First-principles data

## Zr (hcp) bicrystal with a (11$\bar{2}$5) symmetric tilt boundary, rotation axis [1$\bar{1}$00]
DFT-PBEsol results
remark: the same calculation in r2SCAN missed its lab check; may depend on the cell's size; the boundary is a wide layer
grain boundary energy: 0.664 J/m²